According to HSE06, Ba9Pb3N2 (P-3m1) has a calculated E$_{g}$^SOC of 0.00 eV.

At the r2SCAN level, TiAu4 (I4/m) shows a NN Au–Au separation of 2.81 Å and a nearest-neighbour bond length d(Ti–Au) of 2.85 Å.

According to r2SCAN, Ta$_{7}$W (R$\bar{3}$m) has a volume of 18 A^3/atom.

At the r2SCAN level, Sc$_{3}$GaO (Pm$\bar{3}$m) shows a reflectivity (450 nm) of 55 %, a reflectivity (550 nm) of 53 %, a reflectivity (633 nm) of 54 % and a reflectivity (650 nm) of 58 %.

At the r2SCAN level, MgAg$_{2}$Ga$_{3}$ (Cmmm) shows a formation energy of 0.0 eV/atom.

At the r2SCAN level, Pd8In2As (Immm) shows a color coordinate L* of 81, a CIELAB a* of 1, a color parameter b* of 5 and a C*$_{ab}$ of 5.

At the r2SCAN+rVV10 level, TiSnS$_{3}$ (P2$_{1}$/m) shows a Ti 3d partial density of states at the Fermi level per eV per Ti atom of 0.67, a Sn 5s partial density of states at the Fermi level per eV per Sn atom of 0.030, a Sn 5p partial density of states at the Fermi level per eV per Sn atom of 0.029 and a S 3p partial density of states at the Fermi level per eV per S atom of 0.056.

At the r2SCAN level, BaIrO$_{3}$ (barium iridate) (R$\bar{3}$m) shows an electron occupation of the 5p subshell per barium atom of 5.9, an occupied Ba 5p band centre relative to E$_{F}$ of -12.45 eV, an electron occupation of the 5d subshell per iridium atom of 6.7, an occupied Ir 5d band centre relative to E$_{F}$ of -4.23 eV, an electron occupation of the 2p subshell per oxygen atom of 5.0 and an occupied O 2p band centre relative to E$_{F}$ of -4.29 eV.

According to r2SCAN shifted to the HSE06 gap, ScB12H12 (C2/c) has an index of refraction at 589 nm almost perpendicular to the ab-plane of 1.86, an index of refraction for b-polarized light (589 nm) of 1.92 and a principal refractive index at 589 nm (8° from a) of 1.94.

At the r2SCAN level, RbY(SeO3)Cl2 (P-1) shows a valence-band separation E$_{v1}$ − E$_{v2}$ of 0.01 eV.

According to r2SCAN+rVV10, KPSeS$_{2}$ (Immm) has a m*$_{h}$,a of 0.67 m_e, a hole eff. mass (c direction) of 1.2 m_e and a hole effective mass along the b axis of 3.3 m_e.

According to r2SCAN, WAl$_{2}$ (Cmcm) has a volume of 15 A^3/atom.

According to r2SCAN, 119Sn Mössbauer spectroscopy of Sr$_{2}$Pd$_{4}$In$_{3}$Sn (P$\bar{4}$m2) has a Sn Mössbauer isomer shift with respect to CaSnO$_{3}$ or SnO$_{2}$ of 1.85 mm/s, a QS(Sn) of 0.46 mm/s, an electric field gradient V$_{zz}$ at Sn of -5.50 ×10²¹ V/m² and an EFG asymmetry parameter η at the Sn site of 0.00.

According to r2SCAN, Ba$_{2}$Sr$_{2}$PdAu$_{2}$ (C2/m) has a formation energy of -0.6 eV/atom.

According to r2SCAN, YFe$_{4}$Ge$_{2}$ (P4$_{2}$/mnm) has an electric field gradient V$_{zz}$ at Y of 2.37 ×10²¹ V/m², an EFG asymmetry parameter η at the Y site of 0.15, an electric field gradient V$_{zz}$ at Fe of 0.68 ×10²¹ V/m², an EFG asymmetry parameter η at the Fe site of 0.46, an electric field gradient V$_{zz}$ at Ge of -1.17 ×10²¹ V/m² and an EFG asymmetry parameter η at the Ge site of 0.42.

According to r2SCAN+rVV10, Ca$_{2}$RhBi$_{2}$ (C2/m) has an elastic stiffness C46 of 1.0 GPa.

At the r2SCAN+U level, Y$_{2}$CoCrO$_{6}$ (P2$_{1}$/c) shows an elastic stiffness C44 of 125 GPa, an elastic stiffness C55 of 95.0 GPa, an elastic stiffness C66 of 119 GPa, an elastic stiffness C15 of 3.1 GPa, an elastic stiffness C25 of 2.7 GPa and an elastic stiffness C35 of -4.8 GPa.

At the r2SCAN+rVV10 level, Sr$_{3}$SbI$_{3}$ (Pm$\bar{3}$m) shows an electron band mass of 0.43 m_e.

According to r2SCAN, NiMo$_{2}$Re$_{2}$S$_{8}$ (Imm2) has a Ni-site μ$_{spin}$ magnitude (incl. SOC) of 1.25 μB.

According to r2SCAN, FeAu (P4/mmm) has a calculated energy gap of 0.0 eV.

At the HSE06 level, Cs$_{2}$PtVS$_{4}$ (Fddd) shows a calculated energy gap of 0.8 eV.

According to r2SCAN, Ag6SnBi (Pmm2) has an ε$_{1}$ at 633 nm of -12 and an imaginary part of the dielectric constant at a wavelength of 633 nm of 25.

According to r2SCAN+U shifted to the HSE06 gap, Cs2NiU3O12 (R-3m) has an index of refraction at 589 nm for light polarized perpendicular to the c-axis of 2.41 and an index of refraction along c at a wavelength of 589 nm of 2.72.

According to HSE06, YFe$_{2}$O$_{4}$ (C2/m) has a calculated smallest valence-to-conduction band separation at the same k-point of 0.90 eV.